Compound; Symmetry; Case; Functional; Remark; Result
As4Sc5Se (010); #71; d_slab = 8.1 Å; r²SCAN; -; DOS near EF (about ±0.2 eV) 0.266 states/eV per atom
NbIr5Ga4; P4/mmm; (110) surface, 6.2 Å film; GGA-PBEsol; doubtful; DOS near EF (about ±0.2 eV) 0.690 states/eV per atom
intermetallic LaZn2GaAl; -; (100)-oriented slab, approximately 10 Å in thickness, {100}-oriented in the parent tetragonal frame, lead in place of the outermost aluminum; BEEF-vdW; -; DOS near EF (about ±0.2 eV) 0.515 states/eV per atom
intermetallic Mn2Co (001); #141; d_slab = 5.2 Å; GGA-PBEsol; "not the ground state; doubtful: the cells may be in different spin or electronic states, so their differences needn't come from the stated change"; "DOS near EF (about ±0.2 eV) 1.237 states/eV per atom; spin polarisation near the Fermi level -14.63 %; maximum local spin moment 2.876 μ_B"
intermetallic Y3NiZn2Al3; #189; -; GGA-PBEsol; -; DOS near EF (about ±0.2 eV) 0.695 states/eV per atom
intermetallic FeNi2; -; (001)-oriented slab, thickness ~9 Å, Pt replacing the outermost Fe atoms; r²SCAN; -; "DOS near EF (about ±0.2 eV) 0.797 states/eV per atom; spin polarisation near the Fermi level -60.55 %; maximum local spin moment 3.149 μ_B"
dysprosium manganese germanide DyMn2Ge2; #139; (100) slab, d_slab = 3.9 Å; GGA-PBEsol; -; "DOS near EF (about ±0.2 eV) 1.822 states/eV per atom; spin polarisation near the Fermi level -65.29 %; maximum local spin moment 4.604 μ_B"
intermetallic Sr2PdZn (11-20); #160; d_slab = 8.8 Å; r2SCAN+SOC; -; DOS near EF (about ±0.2 eV) 0.533 states/eV per atom